rhombohedral NaB2AsO6 (space group No. 148) by the RPA on the volume (on PBEsol's orbitals) → equilibrium volume V_0 within the random phase approximation (RPA) 9.75 Å3/atom
K8Ni2W3O16 (space group C2) by r²SCAN+U → mean atomic volume 19 Å3/atom
cubic K3PS4 (space group No. 217) by HSE06 → theoretical E_g^dir 3.90 eV
hexagonal ZrPtP (zirconium platinum phosphide) (space group No. 187) by r2SCAN → mean atomic volume 17 Å3/atom
monoclinic TlLuTa2O8 (thallium lutetium tantalum oxide) (space group No. 3) by DD-r²SCANH with spin-orbit coupling → theoretical band-gap energy 4.6 eV
rhombohedral RhTe6Br3 (space group No. 148) by PBE → magnetic moment per atom 0.0 μ_B/atom
Li2Mn3O2F4 (space group P-4m2), element: Mn by r²SCAN+U+V → average U value from linear response theory with r²SCAN 5.15 eV, r2SCAN linear-response inter-site V averaged over the ligands 0.96 eV
rhombohedral TlScSe2 (thallium scandium selenide) (space group No. 166) by HSEsol → theoretical E_g^dir 1.85 eV, density 6.72 g/cm3, formation energy with respect to competing phases -36 meV/atom
monoclinic AgBi2AuS4 (silver bismuth gold sulfide) (space group No. 15) by HSE06 → theoretical band-gap energy 1.7 eV
rhombohedral Li11Mg2N5 (lithium magnesium nitride) (space group No. 160) by HSE06 → theoretical E_g^dir 2.85 eV
hexagonal Ba3Zr2Os2O12 (barium zirconium osmium oxide) (space group No. 194) by r2SCAN → maximum local magnetic moment 1.00 Bohr magnetons, net magnetization 0.00 T, energy advantage of parallel spin alignment over the best alternative arrangement -73 meV per magnetic atom
monoclinic CsMoF4 (cesium molybdenum fluoride) (space group No. 5) by r2SCAN → theoretical band-gap energy 2.5 eV
monoclinic FePdF5 (iron palladium fluoride) (space group No. 15) by HSE06 → theoretical band-gap energy 3.4 eV
tetragonal Li4GeS4 (space group No. 121) by r2SCAN → E_form -1.1 eV atom⁻¹
rhombohedral InAlO3 (indium aluminum oxide) (space group No. 160) by r2SCAN → bulk modulus 207 GPa
tetragonal intermetallic Ti2Cu5In (space group No. 123) by r2SCAN → E_form 0.1 eV atom⁻¹